Simulation summary

r2SCAN gives chalcopyrite CGSe ((110) plane strained biaxially by +1.5%) an energy relative to the unstrained cell of 4.003 meV/atom and a mean in-plane stress, positive in tension of 1.935 GPa.
PBEsol predicts that Cs2HSeI in P21/m, no. 11 has a volume of 42 Å³/atom.
DD-RSH-CAM gives LaYTa2O8 (lanthanum yttrium tantalum oxide) in P2, no. 3 a calculated band gap of 6.8 eV.
PBEsol+DMFT gives ScRuCo2C in P4/mmm (+2% biaxial strain in the (001) plane, other dimensions held) a calculated band gap of 0.0 eV.
PBEsol predicts that KSbTe2 in R-3m, no. 166 has an electron effective mass of 0.14 m_e.
PET-OMat-S (machine-learned potential) gives RbNaLi2Te2 (rubidium sodium lithium telluride) in P4mm, no. 99 a lowest optical phonon at the zone centre (negative if imaginary) of 56.60 cm⁻¹.
PET-MAD-S 1.6+D3(BJ) (machine-learned potential) gives InAl4As4Sb in Imm2, no. 44 a bulk modulus of 63 GPa.
PBEsol predicts that KSeO4 in P-1, no. 2 has a volume of 18 Å³/atom.